First-principles data

When AlGa₃In₂P₄Sb₂ (space group Cm) is calculated with PBEsol, the mixing energy relative to In₅AlP₄Sb₂ and Ga₅AlP₄Sb₂ in the Cm structure is 9.504 meV/atom.